Within DFT (r2SCAN), LaZrFe10 (Pmmm, #47) is found to have an E_form of 0.07 eV/atom.